| Formula | Case | Functional | Remark | Initial-state Ga 1s binding energy relative to the average for gallium in the defect-free film [eV] | Ga 1s BE shift (initial state only, same atom, defective minus pristine) [eV] |
|---|---|---|---|---|---|
| low-density non-crystalline InGaZnO4 (mass density 5.24 g/cm³) | Ga atom (neighbours O at 1.96, 1.97, 2.00 and 2.01 Å; H at 1.58 Å; nearest metal Zn at 2.93 Å; 1.58 Å from the defect) at interstitial H (charge -1; as H on metal; nearest metals Ga at 1.6 Å, In at 2.7 Å, Ga at 2.7 Å, Ga at 2.9 Å and Zn at 2.9 Å) | r2SCAN meta-GGA | not checked against measurements; a learned potential made the glass; usually not the lowest form at this charge; without the cell's charged background, about 0.2 eV higher per unit of positive charge; with the core hole its sign may differ | 0.14 | -0.44 |
| amorphous indium gallium zinc oxide with an atomic ratio of In:Ga:Zn = 1:3:2 | Ga atom (with a share of the trapped electrons; neighbours O at 1.90, 1.91 and 1.96 Å; nearest metal Zn at 2.43 Å; 1.75 Å from the defect) at an O vacancy holding one H (charge -1; as H on metal; the missing O was bonded to 2 Ga and 1 Zn; nearest metals Zn at 1.2 Å, Ga at 1.8 Å, Ga at 2.2 Å, Zn at 3.1 Å and Zn at 3.6 Å) | r2SCAN meta-GGA | not checked against measurements; a learned potential made the glass; metals trap two of the electrons, and in HSE06 such forms are almost never as stable as charge +1; includes a lasting rearrangement of the glass; without the cell's charged background, about 0.2 eV higher per unit of positive charge; with the core hole its sign may differ | -0.05 | -0.07 |